{"compound": "clean (111) surface of copper", "system": "Sb atom (in H2Sb; bonded to 2 H, and to 3 Cu of the surface) of reacted SbH3 (split into H2Sb (on Cu) and H (on Cu)), coverage 1.14 per nm²", "method": "r2SCAN+rVV10", "remark": "other products may be lower", "shortest Sb–H bond length [angstrom]": 1.84, "largest bond length d(Sb–H) [angstrom]": 1.87, "closest Sb–Cu contact distance to the surface [angstrom]": 2.55, "longest Sb–Cu bond length to the surface [angstrom]": 2.71, "vertical position with respect to the top non-H surface atom prior to adsorption [angstrom]": 2.2}